DFT results

Within DFT (r2SCAN), In impurity at the Σ5 (210)[001] symmetric tilt grain boundary in face-centered cubic Ir (substituting for Ir 1.9 Å from the boundary plane, one solute atom per 0.83 nm²) (remark: this method missed its lab check) is found to have a segregation energy from a substitutional site in bulk Ir (negative if bound) of -0.73 eV.